When a free-standing Hf0.5Zr0.5O2 slab (parent phase: non-polar orthorhombic Pbcn, orientation: (100), cation layers: 6) (indexed on a 4.9 × 5.7 × 5.2 Å cell, Hf and Zr in alternate planes, with 1 × (O replaced by NH) on each face per 30 Å² cell) is calculated with r2SCAN on r2SCAN+rVV10 geometries (remark: not checked against measurements), the bulk energy of the parent phase with respect to monoclinic P21/c bulk is 107.4 meV per cation.
When a cubic-derived (Fm-3m) HfO2 (100) film with 6 layers of metal ions and vacuum on both sides (with 2 H2O taken up on each face per 25 Å² cell) is calculated with PBEsol on r2SCAN+rVV10 geometries (remark: not checked against measurements), the bulk energy of the parent phase with respect to monoclinic P21/c bulk is 203.4 meV per cation.